Simulation summary

Be2(NO3)3F in C2
functional: r2SCAN+rVV10
bulk modulus B: 13 GPa

CrB-type scandium monosilicide
functional: r2SCAN
bulk modulus B: 107 GPa

Fe3Ga5O12 in P-6m2
functional: r2SCAN
bulk modulus B: 204 GPa

Be2AlO2N in R3m
functional: r2SCAN
bulk modulus B: 237 GPa

chromium monosulfide in P2_1/c
functional: r2SCAN
bulk modulus B: 75 GPa

Fe13Pt3 intermetallic in Amm2
functional: r2SCAN
bulk modulus B: 192 GPa

ordered Sn0.5Ge0.5Se in Pmc2_1
functional: r2SCAN+rVV10
bulk modulus B: 30 GPa

LiYZrON2 in P3m1
functional: r2SCAN+rVV10
bulk modulus B: 124 GPa

gallium vanadium sulfide Ga2V3S6 in P-3m1
functional: r2SCAN
bulk modulus B: 36 GPa

hafnium tantalum gallium silicide Hf3TaGaSi in C2
functional: r2SCAN
bulk modulus B: 156 GPa

Y2Fe intermetallic in Pnma
functional: r2SCAN
bulk modulus B: 50 GPa

chromium germanium carbide in P6_3/mmc
functional: PBEsol
bulk modulus B: 215 GPa
lab value: Cr2GeC (MAX phase, P63/mmc): bulk modulus = 182 GPa

manganese ruthenium oxide Mn2RuO6 in P4_2/mnm
functional: r2SCAN
bulk modulus B: 242 GPa

iron molybdenum oxide FeMo3O6 in Iba2
functional: r2SCAN+U
bulk modulus B: 178 GPa

tantalum niobium nitride Ta2NbN5 in Cmcm
functional: r2SCAN
bulk modulus B: 253 GPa

V2SF4 in P4/nmm
functional: r2SCAN
bulk modulus B: 26 GPa